First-principles data

HSE predicts that NbRuB [Pmma] (r2SCAN structure, axes b < c < a) has an average carrier speed at the Fermi level of 4.11 ×10⁵ m/s.

r²SCAN with spin–orbit coupling gives LuAgSi [#189] (r2SCAN structure) an average carrier speed at the Fermi level of 3.85 ×10⁵ m/s.

r²SCAN with spin–orbit coupling predicts that Lu₂Ni₂In [#127] (r2SCAN structure) has an average carrier speed at the Fermi level of 4.56 ×10⁵ m/s.

r²SCAN with spin–orbit coupling predicts that ScAuSi [#187] (r2SCAN structure) has an average carrier speed at the Fermi level of 4.66 ×10⁵ m/s.

r²SCAN predicts that BaSb₃ [#12] (r2SCAN structure, axes c < b < a) (remark: without dispersion, so weakly bound layers or chains may lie too far apart) has an average carrier speed at the Fermi level of 5.44 ×10⁵ m/s.

r²SCAN predicts that Lu₆Ni₂Sn [#71] (r2SCAN structure, axes a < b < c) has an average carrier speed at the Fermi level of 2.02 ×10⁵ m/s.

LAK gives filled beta-Mn-type Mo₃Pt₂N (r2SCAN structure) an average carrier speed at the Fermi level of 2.32 ×10⁵ m/s.

HSE gives SrCo₂Al₉ [#191] (r2SCAN structure) an average carrier speed at the Fermi level of 8.82 ×10⁵ m/s.

r²SCAN with spin–orbit coupling gives Sc2RuIn [P4/mmm] (r2SCAN structure) an average carrier speed at the Fermi level of 6.84 ×10⁵ m/s.

GGA-PBEsol gives PdTeI [P42/mmc] (r2SCAN structure) (remark: without dispersion, so weakly bound layers or chains may lie too far apart) an average carrier speed at the Fermi level of 7.99 ×10⁵ m/s.

HSE gives niobium(II) oxide [#221] (r2SCAN structure) an average carrier speed at the Fermi level of 7.83 ×10⁵ m/s.

HSE predicts that LuAl [#57] (r2SCAN structure, axes c < a < b) has an average carrier speed at the Fermi level of 3.65 ×10⁵ m/s.

GGA-PBEsol predicts that CaPd₂As₂ [#139] (r2SCAN structure) has an average carrier speed at the Fermi level of 6.93 ×10⁵ m/s.

GGA-PBEsol gives BaPdSb₂ [#63] (r2SCAN structure, axes a < c < b) (remark: without dispersion, so weakly bound layers or chains may lie too far apart) an average carrier speed at the Fermi level of 6.82 ×10⁵ m/s.

r²SCAN gives SrAg₂Si₂ [#139] (r2SCAN structure) an average carrier speed at the Fermi level of 9.04 ×10⁵ m/s.

r²SCAN gives Li₃Al₂ [#166] (r2SCAN structure) an average carrier speed at the Fermi level of 9.94 ×10⁵ m/s.

LAK predicts that HfRh₃ [#221] (r2SCAN structure) has an average carrier speed at the Fermi level of 5.86 ×10⁵ m/s.

HSE predicts that LaRhZn [#62] (r2SCAN structure, axes b < a < c) has an average carrier speed at the Fermi level of 4.56 ×10⁵ m/s.

GGA-PBEsol gives LuNi₂Ge₂ [#139] (r2SCAN structure) an average carrier speed at the Fermi level of 5.28 ×10⁵ m/s.

GGA-PBEsol gives Hf2PdH2 [I4/mmm] (r2SCAN structure) an average carrier speed at the Fermi level of 4.27 ×10⁵ m/s.

r²SCAN with spin–orbit coupling gives Hf₂Zn [#139] (r2SCAN structure) an average carrier speed at the Fermi level of 4.71 ×10⁵ m/s.

GGA-PBEsol predicts that Ag5Pb2O6 [P-31m] (r2SCAN structure) has an average carrier speed at the Fermi level of 5.45 ×10⁵ m/s.

HSE gives AuCu3-type ScIn₃ (r2SCAN structure) an average carrier speed at the Fermi level of 9.68 ×10⁵ m/s.

HSE gives MoSi2-type Hf2Cu [I4/mmm] (r2SCAN structure) an average carrier speed at the Fermi level of 5.39 ×10⁵ m/s.

r²SCAN predicts that La2Sn5 [Cmmm] (r2SCAN structure, axes a < c < b) has an average carrier speed at the Fermi level of 6.41 ×10⁵ m/s.

r²SCAN predicts that ZrIrSi [Pnma] (r2SCAN structure, axes b < a < c) has an average carrier speed at the Fermi level of 3.17 ×10⁵ m/s.

GGA-PBEsol gives Zr5ZnSb3 [P63/mcm] (r2SCAN structure) an average carrier speed at the Fermi level of 3.43 ×10⁵ m/s.

r²SCAN predicts that La3Pd4 [R-3] (r2SCAN structure) has an average carrier speed at the Fermi level of 3.32 ×10⁵ m/s.

r²SCAN predicts that CaBe₂Ge₂ [#129] (r2SCAN structure) has an average carrier speed at the Fermi level of 12.4 ×10⁵ m/s.

LAK predicts that D022 vanadium trialuminide (r2SCAN structure) has an average carrier speed at the Fermi level of 2.68 ×10⁵ m/s.

r²SCAN with spin–orbit coupling gives Ba₃CrN₃ [#176] (r2SCAN structure) (remark: the structure isn't fully relaxed) an average carrier speed at the Fermi level of 3.23 ×10⁵ m/s.

HSE gives LaNiZn [#189] (r2SCAN structure) an average carrier speed at the Fermi level of 4.75 ×10⁵ m/s.